Computed values

Task: estimate the DFT (PBEsol) result for ScHfZnIn [P4mm].
Answer: C13 90.61 GPa, C33 107.9 GPa, C44 71.13 GPa, Poisson's ratio (Hill) 0.323, isotropic aggregate VP 4.121 km/s and transverse elastic wave velocity in the polycrystal 2.106 km/s

Q: What does r²SCAN+D3(BJ) give for substitutional Br on the Cl site (BrCl) (site 6 of 6) in AlICl₆ [P2₁] (1-in-24 replacement)?
A: The length of lattice vector a is 6.093 angstrom, the cell length b is 10.98 angstrom, the lattice parameter c is 7.025 angstrom, the ⟨dNN⟩ at the dopant site is 2.488 angstrom and the change in cell volume per atom is 0.752 %.

Task: estimate the r²SCAN0 result for Se substituting for I (site 3 of 4) in I [C2] (1 in 24).
Answer: calculated HOMO-LUMO gap 1.719 eV, M_tot per cell 1 μ_B and maximum local spin moment 0.544 μ_B

Task: estimate the DFT (r2SCAN) result for Zn₄PS₂Cl [I4/mmm].
Answer: E_f -0.53 eV/atom

Q: What does DFT (PBEsol) give for substitutional N on the O site (NO) (site 3 of 3) in gadolinium pyrogermanate [C2/m] (1-in-21 replacement)?
A: The M_tot per cell is 43 μ_B and the maximum local spin moment is 6.862 μ_B.

Q: What does r²SCAN+rVV10 give for a neutral In interstitial in Ir3In7 [Im-3m] (40-atom cell, Ir-rich) (remark: doubtful)?
A: The formation enthalpy is 1.84 eV.

Q: What does DFT (r2SCAN) give for a (001) slab of TiVGe [P4/nmm] (7.0 Å slab)?
A: The surface energy σ is 1.91 J m-2.

Task: estimate the rev-vdW-DF2 result for Nb2CSe2 [R-3m].
Answer: E_f -0.85 eV/atom

Q: What does M06-SX give for B₄PN₃ [Imm2]?
A: The calculated band gap Eg is 2.48 eV.

Q: What does DFT (PBEsol) give for BaAlSiF [P4/nmm]?
A: The E_f is -1.67 eV/atom.

Task: estimate the MS-B86bl result for a (110) slab of GaSn₂Sb [I4̄2d] (9.0 Å slab) (remark: doubtful: it includes the strain energy of another functional's geometry).
Answer: surface energy σ 0.52 J m-2

Task: estimate the MS1 result for Pd₅PtCu₄ [P2/m] (remark: doubtful: it includes the strain energy of another functional's geometry).
Answer: mixing enthalpy with respect to R3̄m Pt₃Cu₂ and R3̄m Pd₃Cu₂ -2.966 meV/atom

Task: estimate the DFT (r2SCAN) result for a (110) slab of ZrAuZn₂ [F4̄3m] (9.1 Å slab).
Answer: mean nearest-neighbour distance 2.717 angstrom, geometric slab thickness excluding atomic radii 7.986 angstrom and shortest interatomic distance 2.685 angstrom

Q: What does BLYP give for NbNi9Si2 [P4/mmm]?
A: The density of states within about 0.4 eV of the Fermi energy is 0.527 states/eV per atom.

Task: estimate the PET-OMat-S (machine-learned potential) result for La₂YB₆ [R3̄m].
Answer: mean atomic volume 13.2 Å^3/atom

Q: What does MACE-MPA-0 (machine-learned potential) give for Y₃AsP₂O₁₂ [C222]?
A: The E_f is -2.78 eV/atom.

Task: estimate the DFT (r2SCAN) result for Au₄InSnSb₂ [I4/mmm] (remark: doubtful).
Answer: density of states within about 0.2 eV of the Fermi energy 0.476 states/eV per atom

Task: estimate the r²SCAN+D3(BJ) result for substitutional Ge on the In site (GeIn) in CrVO4-type indium phosphate (1-in-6 replacement).
Answer: M_tot per cell 1 μ_B and maximum local spin moment 0.290 μ_B

Q: What does HISS give for a (100) slab of NiHfAs₂ [P4/nmm] (7.6 Å slab) (remark: doubtful: it includes the strain energy of another functional's geometry)?
A: The surface energy σ is 1.52 J m-2.

Task: estimate the DFT (PBEsol) result for the (101) surface of V8Mo [I4/mmm] (8.5 Å film).
Answer: WF 3.96 eV

Task: estimate the r²SCAN+rVV10 result for the neutral N self-interstitial (Nᵢ) in Ti₄N [Cmmm] (supercell size: 30 atoms).
Answer: density of states within about 0.4 eV of the Fermi energy 0.719 states/eV per atom

Task: estimate the HSE03+SOC result for a (100) slab of Y₂Pt₂Bi [P4/mbm] (3.9 Å slab).
Answer: density of states within about 0.2 eV of the Fermi energy 0.275 states/eV per atom

Task: estimate the hybrid DFT (HSE06) result for Rh substituting for Nb in Nb3S4 [P63/m] (1 in 12).
Answer: density of states within about 0.4 eV of the Fermi energy 0.262 states/eV per atom

Task: estimate the r²SCAN+rVV10 result for Si substituting for Co (next to 3 B) in Co23B6 [Fm-3m] (1 in 23).
Answer: density of states within about 0.4 eV of the Fermi energy 0.856 states/eV per atom, spin polarisation in the vicinity of the Fermi level -60.78 %, M_tot per cell 32.72 μ_B and maximum local spin moment 2.285 μ_B

Q: What does DFT (r2SCAN) give for a (010) slab of Ta₃Al [Cmcm] (14.2 Å slab)?
A: The mean nearest-neighbour distance is 2.767 angstrom, the geometric slab thickness excluding atomic radii is 12.06 angstrom and the shortest interatomic distance is 2.693 angstrom.

Q: What does r²SCAN+D3(BJ) give for substitutional Cl on the S site (ClS) (site 3 of 4) in WSnS₄ [P3̄m1] (1-in-24 replacement)?
A: The substitutional energy is 1.20 eV.

Q: What does DFT (LDA) give for ordered Mg₂Si₀.₂₅Sn₀.₇₅ [Pm3̄m]?
A: The calculated band gap Eg is 0.00 eV.

Task: estimate the DFT (r2SCAN) result for MnCo₂Al₃ [P4/mmm] (remark: doubtful).
Answer: lowest ω_opt(Γ) (< 0 if imaginary) 165.7 cm-1

Q: What does hybrid DFT (HSE06) give for K₄H₄Se₂Mo₅O₂₃ [C2]?
A: The calculated largest energy gap near the Fermi level is 4.216 eV and the calculated HOMO-LUMO gap is 4.216 eV.

Q: What does hybrid DFT (HSE06) give for AgAuAl [Fmm2] (remark: doubtful: it includes the strain energy of another functional's geometry)?
A: The mixing enthalpy with respect to I4/mmm Au₂Al and I4/mmm Ag₂Al is -22.38 meV/atom.

Q: What does optPBE-vdW give for U2PN2 [P-3m1]?
A: The density of states within about 0.2 eV of the Fermi energy is 1.764 states/eV per atom, the spin polarisation in the vicinity of the Fermi level is 38.93 % and the maximum local spin moment is 0.681 μ_B.
As measured, it has an ordered moment of 1.7 μB (for U, 4.2 K).

Q: What does HISS give for Ba4CaTe5 [R-3m]?
A: The calculated band gap Eg is 2.45 eV.